TASK predicts that an O vacancy near the interface of SiO2 on the polar faces of GaN (0.7 Å into the amorphous SiO2 from interface 1, the Ga face, (0001), of GaN against SiO2, at a site bonded to 2 Ga + 1 Si) (remark: one site in one model; shallow levels aren't counted) has an energetically favoured charge state with E_F at the top of the GaN valence band of 2 e and a stable defect charge state at E_F = E_C of GaN of -1 e.
r²SCAN gives a near-interface Si dangling bond with three N back-bonds at Si3N4 on both polar faces of GaN (5.1 Å into the amorphous Si3N4 from interface 2, the N face, (000-1), of GaN against Si3N4) (remark: one site in one model; shallow levels aren't counted) an energetically favoured charge state with E_F at the top of the GaN valence band of 1 e and a stable defect charge state at E_F = E_C of GaN of 0.00 e.
HISS predicts that a near-interface H interstitial at coherently strained Al0.25Ga0.75N on GaN(0001) (5.0 Å into the Al0.25Ga0.75N from interface 1, the Ga face, (0001), of GaN against Al0.25Ga0.75N, bonded to 1 N at charge +1, bonded to 1 Al + 2 Ga at charge -1) (remark: one site in one model; shallow levels aren't counted) has an energetically favoured charge state with E_F at the top of the GaN valence band of 1 e and a stable defect charge state at E_F = E_C of GaN of -1 e.
r²SCAN gives an N vacancy near the interface of Al2O3 on GaN(0001) (1.5 Å into the GaN from interface 1, the Ga face, (0001), of GaN against Al2O3) (remark: one site in one model; shallow levels aren't counted; the defect moves or rebonds away from this site; includes a wider rearrangement of the stack) an energetically favoured charge state with E_F at the top of the GaN valence band of 3 e and a stable defect charge state at E_F = E_C of GaN of 1 e.
TASK gives a near-interface N dangling bond back-bonded to three Ga atoms in Al2SiO5/GaN(0001) (in the GaN, 1.2 Å away from interface 2 with Al2SiO5, nitrogen face (000-1)) (remark: one site in one model; shallow levels aren't counted) an energetically favoured charge state with E_F at the top of the GaN valence band of 1 e and a stable defect charge state at E_F = E_C of GaN of -1 e.